## MnPd₄Au [Cmmm]
r2SCAN results
quadrupole coupling size (Au): 128 MHz
highest NQR line (Au): 64.9 MHz

## BiInSe₃ [R3m], point defect V(Se), crystallographic site 3a located at 0, 0, 0.82
HSE06 results
remark: further charges may be stable
transition level above valence band (+2/0): 0.96 eV
transition level below conduction band (+2/0): 0.26 eV